Computed values

Sr4N2S (Cmcm); HSE06+SOC; undoped conductivity σ divided by scattering time τ at 900 K 0.0018 ×10¹⁸ per Ω m s
AgCuAl₂Se₄ (I4̄2m, tetragonal); HSE06+SOC; relaxation-time-normalized electrical conductivity of the undoped crystal parallel to the a axis at 900 K 0.00016 ×10¹⁸ per Ω m s; intrinsic σ/τ along c at 900 K 0.00012 ×10¹⁸ per Ω m s
Cu2CdO4 (I41/a); r²SCAN+SOC (remark: The undoped crystal's own electrons and holes change the coefficient by 10 μV/K or more up to 10¹⁹ per cm³ at 600 K and up to 10²⁰ at 900 K, and the second set's often at heavier doping and lower temperature too. Those values, of which some even have their sign reversed, hang on the gap, and on giving electrons and holes the same relaxation time. r2SCAN usually makes a gap too narrow. HSE06 gives these bands a gap of 1.76 eV); undoped conductivity σ divided by scattering time τ at 300 K 3.2e-05 ×10¹⁸ per Ω m s; undoped conductivity σ divided by scattering time τ at 600 K 0.029 ×10¹⁸ per Ω m s; undoped conductivity σ divided by scattering time τ at 900 K 0.34 ×10¹⁸ per Ω m s
Ba₄RhSbO₈ (Cmmm, orthorhombic); r²SCAN+SOC (remark: The undoped crystal's own electrons and holes change the coefficient by 10 μV/K or more up to 10¹⁹ per cm³ at 600 K and up to 10²⁰ at 900 K, and the second set's often at heavier doping and lower temperature too. Those values, of which some even have their sign reversed, hang on the gap, and on giving electrons and holes the same relaxation time. r2SCAN usually makes a gap too narrow. HSE06 gives these bands a gap of 1.84 eV); intrinsic σ/τ along c at 300 K 0.00046 ×10¹⁸ per Ω m s; intrinsic σ/τ along c at 600 K 0.15 ×10¹⁸ per Ω m s; intrinsic σ/τ along c at 900 K 1.3 ×10¹⁸ per Ω m s
BiS2 (C2/m); HSE06+SOC; σ/τ in the direction of maximum conductivity at zero doping and T = 600 K 7.6e-05 ×10¹⁸ per Ω m s; σ/τ in the direction of maximum conductivity at zero doping and T = 900 K 0.0080 ×10¹⁸ per Ω m s; second-largest eigenvalue of the σ/τ tensor at zero doping and 600 K 4.9e-05 ×10¹⁸ per Ω m s; second-largest eigenvalue of the σ/τ tensor at zero doping and 900 K 0.0057 ×10¹⁸ per Ω m s; undoped σ/τ along the least conducting axis at 600 K 1.3e-05 ×10¹⁸ per Ω m s; undoped σ/τ along the least conducting axis at 900 K 0.0014 ×10¹⁸ per Ω m s
rock salt ErP; DFT-HSE06; undoped conductivity σ divided by scattering time τ at 300 K 66 ×10¹⁸ per Ω m s; undoped conductivity σ divided by scattering time τ at 600 K 68 ×10¹⁸ per Ω m s; undoped conductivity σ divided by scattering time τ at 900 K 71 ×10¹⁸ per Ω m s
CaCdPb (P6̄2m, hexagonal); HSE06+SOC; undoped conductivity σ divided by scattering time τ at 300 K 110 ×10¹⁸ per Ω m s; undoped conductivity σ divided by scattering time τ at 600 K 100 ×10¹⁸ per Ω m s; undoped conductivity σ divided by scattering time τ at 900 K 100 ×10¹⁸ per Ω m s
Cd2ZnTe3 (Cc); HSE06+SOC; σ/τ in the direction of maximum conductivity at zero doping and T = 900 K 0.00044 ×10¹⁸ per Ω m s; second-largest eigenvalue of the σ/τ tensor at zero doping and 900 K 0.00044 ×10¹⁸ per Ω m s; undoped σ/τ along the least conducting axis at 900 K 0.00044 ×10¹⁸ per Ω m s
hexagonal GeSe; HSE06+SOC; undoped conductivity σ divided by scattering time τ at 300 K 0.072 ×10¹⁸ per Ω m s; undoped conductivity σ divided by scattering time τ at 600 K 1.2 ×10¹⁸ per Ω m s; undoped conductivity σ divided by scattering time τ at 900 K 3.9 ×10¹⁸ per Ω m s
Sr₃SiO (Imma, orthorhombic); r²SCAN+SOC (remark: The undoped crystal's own electrons and holes change the coefficient by 10 μV/K or more up to 10¹⁸ per cm³ at 600 K and up to 10¹⁹ at 900 K, and the second set's often at heavier doping and lower temperature too. Those values hang on the gap, and on giving electrons and holes the same relaxation time. r2SCAN usually makes a gap too narrow. HSE06 gives these bands a gap of 0.58 eV); relaxation-time-normalized electrical conductivity of the undoped crystal parallel to the a axis at 300 K 0.00079 ×10¹⁸ per Ω m s; relaxation-time-normalized electrical conductivity of the undoped crystal parallel to the a axis at 600 K 0.097 ×10¹⁸ per Ω m s; relaxation-time-normalized electrical conductivity of the undoped crystal parallel to the a axis at 900 K 0.65 ×10¹⁸ per Ω m s; intrinsic electrical conductivity in the b direction divided by the relaxation time at 300 K 0.00070 ×10¹⁸ per Ω m s; intrinsic electrical conductivity in the b direction divided by the relaxation time at 600 K 0.096 ×10¹⁸ per Ω m s; intrinsic electrical conductivity in the b direction divided by the relaxation time at 900 K 0.64 ×10¹⁸ per Ω m s
AgSnSbS4 (Imma); HSE06+SOC; undoped conductivity σ divided by scattering time τ at 300 K 0.00079 ×10¹⁸ per Ω m s; undoped conductivity σ divided by scattering time τ at 600 K 0.13 ×10¹⁸ per Ω m s; undoped conductivity σ divided by scattering time τ at 900 K 0.91 ×10¹⁸ per Ω m s
Ge7Si9 (Pm); r²SCAN+SOC (remark: The undoped crystal's own electrons and holes change the coefficient by 10 μV/K or more up to 10¹⁸ per cm³ at 600 K and up to 10¹⁹ at 900 K, and the second set's often at heavier doping and lower temperature too. Those values hang on the gap, and on giving electrons and holes the same relaxation time. r2SCAN usually makes a gap too narrow. HSE06 gives these bands a gap of 0.95 eV); undoped conductivity σ divided by scattering time τ at 300 K 1.1e-05 ×10¹⁸ per Ω m s; undoped conductivity σ divided by scattering time τ at 600 K 0.016 ×10¹⁸ per Ω m s; undoped conductivity σ divided by scattering time τ at 900 K 0.25 ×10¹⁸ per Ω m s
Pb₂O₃ (P2₁/c, monoclinic); r²SCAN+SOC (remark: The undoped crystal's own electrons and holes change the coefficient by 10 μV/K or more up to 10¹⁸ per cm³ at 900 K, and the second set's often at heavier doping and lower temperature too. Those values hang on the gap, and on giving electrons and holes the same relaxation time. r2SCAN usually makes a gap too narrow. HSE06 gives these bands a gap of 1.97 eV); undoped conductivity σ divided by scattering time τ at 900 K 0.0028 ×10¹⁸ per Ω m s
MoSeS (P3̄m1, trigonal); r²SCAN+SOC (remark: The undoped crystal's own electrons and holes change the coefficient by 10 μV/K or more up to 10¹⁹ per cm³ at 900 K, and the second set's often at heavier doping and lower temperature too. Those values hang on the gap, and on giving electrons and holes the same relaxation time. r2SCAN usually makes a gap too narrow. HSE06 gives these bands a gap of 1.29 eV); undoped conductivity σ divided by scattering time τ at 600 K 0.0023 ×10¹⁸ per Ω m s; undoped conductivity σ divided by scattering time τ at 900 K 0.066 ×10¹⁸ per Ω m s
SrSi₇P₁₀ (P1, triclinic); HSE06+SOC; undoped conductivity σ divided by scattering time τ at 900 K 0.0024 ×10¹⁸ per Ω m s
Si₂Se (Cmcm, orthorhombic); r²SCAN+SOC (remark: The undoped crystal's own electrons and holes change the coefficient by 10 μV/K or more up to 10¹⁹ per cm³ at 300 K, up to 10²⁰ at 600 K and up to 10²⁰ at 900 K, and the second set's often at heavier doping and lower temperature too. Those values, of which some even have their sign reversed, hang on the gap, and on giving electrons and holes the same relaxation time. r2SCAN usually makes a gap too narrow. HSE06 gives these bands a gap of 0.50 eV); intrinsic σ/τ along c at 300 K 0.23 ×10¹⁸ per Ω m s; intrinsic σ/τ along c at 600 K 1.1 ×10¹⁸ per Ω m s; intrinsic σ/τ along c at 900 K 2.1 ×10¹⁸ per Ω m s
Sr4BiSbO (I4mm); HSE06+SOC; undoped conductivity σ divided by scattering time τ at 600 K 6.4e-05 ×10¹⁸ per Ω m s; undoped conductivity σ divided by scattering time τ at 900 K 0.0044 ×10¹⁸ per Ω m s
Be₂GeSiP₄ (I4̄, tetragonal); HSE06+SOC; undoped conductivity σ divided by scattering time τ at 900 K 0.00040 ×10¹⁸ per Ω m s
HgGeSe (P3m1, trigonal); HSE06+SOC; relaxation-time-normalized electrical conductivity of the undoped crystal parallel to the a axis at 300 K 0.052 ×10¹⁸ per Ω m s; relaxation-time-normalized electrical conductivity of the undoped crystal parallel to the a axis at 600 K 0.93 ×10¹⁸ per Ω m s; relaxation-time-normalized electrical conductivity of the undoped crystal parallel to the a axis at 900 K 3.1 ×10¹⁸ per Ω m s; intrinsic σ/τ along c at 300 K 0.13 ×10¹⁸ per Ω m s; intrinsic σ/τ along c at 600 K 2.1 ×10¹⁸ per Ω m s; intrinsic σ/τ along c at 900 K 6.6 ×10¹⁸ per Ω m s
stannite CuZn₂GaSe₄ (I4̄2m, tetragonal); HSE06+SOC; undoped conductivity σ divided by scattering time τ at 900 K 9.9e-05 ×10¹⁸ per Ω m s
cubic antiperovskite Ca₃SiO; r²SCAN+SOC (remark: The undoped crystal's own electrons and holes change the coefficient by 10 μV/K or more up to 10¹⁸ per cm³ at 300 K, up to 10¹⁹ at 600 K and up to 10¹⁹ at 900 K, and the second set's often at heavier doping and lower temperature too. Those values hang on the gap, and on giving electrons and holes the same relaxation time. r2SCAN usually makes a gap too narrow. HSE06 gives these bands a gap of 0.46 eV); undoped conductivity σ divided by scattering time τ at 300 K 0.062 ×10¹⁸ per Ω m s; undoped conductivity σ divided by scattering time τ at 600 K 0.89 ×10¹⁸ per Ω m s; undoped conductivity σ divided by scattering time τ at 900 K 2.8 ×10¹⁸ per Ω m s
Nowotny–Juza LiMgAs; r²SCAN+SOC; undoped conductivity σ divided by scattering time τ at 900 K 0.00032 ×10¹⁸ per Ω m s
LiP (P2₁/c, monoclinic); HSE06+SOC; undoped conductivity σ divided by scattering time τ at 900 K 0.00090 ×10¹⁸ per Ω m s
Bi2S3 (R-3m); r²SCAN+SOC (remark: The undoped crystal's own electrons and holes change the coefficient by 10 μV/K or more up to 10¹⁹ per cm³ at 600 K and up to 10²⁰ at 900 K, and the second set's often at heavier doping and lower temperature too. Those values, of which some even have their sign reversed, hang on the gap, and on giving electrons and holes the same relaxation time. r2SCAN usually makes a gap too narrow. HSE06 gives these bands a gap of 0.61 eV); relaxation-time-normalized electrical conductivity of the undoped crystal parallel to the a axis at 300 K 0.00088 ×10¹⁸ per Ω m s; relaxation-time-normalized electrical conductivity of the undoped crystal parallel to the a axis at 600 K 0.14 ×10¹⁸ per Ω m s; relaxation-time-normalized electrical conductivity of the undoped crystal parallel to the a axis at 900 K 1.0 ×10¹⁸ per Ω m s; intrinsic σ/τ along c at 300 K 0.00022 ×10¹⁸ per Ω m s; intrinsic σ/τ along c at 600 K 0.033 ×10¹⁸ per Ω m s; intrinsic σ/τ along c at 900 K 0.24 ×10¹⁸ per Ω m s